r2SCAN gives Pt4Sb4TiZr2 (space group I-42m, tetragonal) an electrons per atom (filled shells, Sb 5s) of 1.6, a band centre from the valence band top (filled shells, Sb 5s) of -9.83 eV, an electrons per atom (filled shells, Sb 5p) of 3.6 and a band centre from the valence band top (filled shells, Sb 5p) of -3.33 eV.